Crystal & Symmetry & experiment & Method & Result \\
\hline
wolframite-type magnesium wolframate & P2/c & - & r2SCANh & polycrystalline shear modulus G 68.9 GPa; aggregate Young's modulus 180 GPa; isotropic Poisson's ratio 0.304; C$_{11}$ 238 GPa; C$_{12}$ 103 GPa; C$_{13}$ 105 GPa \\
cubic indium monophosphide & F$\bar{4}$3m & C44 = 46 GPa (cubic ZnS structure) & LDA & C$_{33}$ 100 GPa; C$_{44}$ 45.4 GPa; C$_{66}$ 45.4 GPa \\